[DFT (r2SCAN)] amorphous InGaZnO4 (cooled at 270 K/ps), Ga atom (bonded to 4 O; 2.73 Å from the defect) at an O vacancy (charge +2; the missing O was bonded to 1 In, 1 Ga and 2 Zn; nearest metals Zn at 1.6 Å, In at 2.3 Å, Zn at 2.3 Å, Ga at 2.7 Å and In at 3.4 Å) (remark: not checked against measurements; a learned potential made the glass; without the cell's charged background, about 0.2 eV higher per unit of positive charge; with the core hole its sign may differ): initial-state chemical shift of the Ga 1s binding energy from its mean in the defect-free film = 0.22 eV, initial-state ΔBE(Ga 1s) vs. the same atom without the defect = -0.11 eV
[rev-vdW-DF2] a 6-atom Sb cluster on α-cristobalite SiO2(101) with 4.9 F per nm², unreacted with the surface (remark: the same calculation in r2SCAN+rVV10 missed its lab check; the flat form isn't level): energy of the heaped or upright form less the flat-lying form = -1.77 eV